Simulation summary

According to r²SCAN, the (11$\bar{2}$0) face of Ba$_2$PtAl$_2$ (space group R$\bar{3}$m, rhombohedral) (4.3 Å slab) has a density of states within about 0.2 eV of the Fermi energy of 1.040 states/eV per atom.

At the SOGGA level, the (11$\bar{2}$0) face of La$_2$LuScO$_6$ (space group P3m1, trigonal) (5.6 Å slab) shows an E$_{vac}$ − E$_{VBM}$ of 3.96 eV.

According to GGA-PBEsol, ordered Ta$_{0.375}$Nb$_{0.625}$ (space group Im$\bar{3}$m, cubic) has a maximum phonon frequency at Γ (simulation cell) of 206.9 cm-1, a Poisson's ratio (Hill) of 0.386, a polycrystalline longitudinal sound velocity of 4.624 km/s, a speed of sound (shear waves, polycrystal) of 1.990 km/s and a Debye temperature derived from elastic moduli of 257.4 K.

At the r²SCAN+rVV10 level, the (001) surface of Pb2O3 (space group P21/c) (7.2 Å film) shows an EA of 4.43 eV.

At the GGA-PBEsol level, the (110) face of antifluorite Li$_2$S (22.1 Å slab) shows an E$_{vac}$ − E$_{VBM}$ of 5.40 eV.

At the r²SCAN level, the (100) face of Mg$_3$S$_2$Se (space group Immm, orthorhombic) (7.4 Å slab) shows a theoretical energy gap of 2.23 eV.

According to LDA, the (100) face of CaPdGa$_2$Ge (space group I4mm, tetragonal) (8.2 Å slab) has a theoretical energy gap of 0.00 eV.

According to HSE, the (10$\bar{1}$0) face of Zr$_3$IrGa$_5$ (space group P$\bar{6}$2m, hexagonal) (5.7 Å slab) has a work function φ of 3.75 eV.

According to r²SCAN, a Sn-for-Ge substitution in orthorhombic ZnGeN$_2$ (1 in every 8 substituted) has a ΔE$_{sub}$ of 1.25 eV.

According to HSE, the (110) face of WIr$_2$Ga (space group P4/mmm, tetragonal) (6.0 Å slab) has a density of states within about 0.2 eV of the Fermi energy of 0.621 states/eV per atom.

According to SOGGA, a Pb-for-In substitution in WIr$_2$In (space group P4/mmm, tetragonal) (1 in every 8 substituted) has a density of states within about 0.4 eV of the Fermi energy of 0.467 states/eV per atom.

At the MS1 level, Sr$_2$CoCuP$_2$ (space group P$\bar{6}$m2, hexagonal) (remark: doubtful) shows a net magnetization of 0.22 μB per atom.

According to LDA, Ta$_2$NbWC$_2$ (space group P3m1, trigonal) (remark: doubtful: it includes the strain energy of another functional's geometry) has a formation energy per atom of -0.46 eV/atom.

According to r²SCAN, an Al-for-Ga substitution in Y$_5$Ru$_2$Ga (space group Fmmm, orthorhombic) (1 in every 4 substituted) has a unit-cell parameter a of 10.77 Å, a b-axis lattice constant of 10.78 Å, a unit-cell edge length c of 13.53 Å, an average distance from the dopant site to its 10 nearest neighbors of 3.278 Å and a volume change per atom of 0.459 %.

At the MS-PBEl level, a neutral Ge monovacancy (site 2 of 3) in Ba$_2$MgAl$_3$Ge$_4$ (space group P$\bar{4}$m2, tetragonal) (pure-element reservoirs, 30-atom supercell) (remark: doubtful: it includes the strain energy of another functional's geometry) shows an energy of formation of 0.80 eV.

At the rev-vdW-DF2 level, Sn2SSe3 (space group Pmn21) (remark: doubtful) shows an electron effective mass of 0.27 m₀.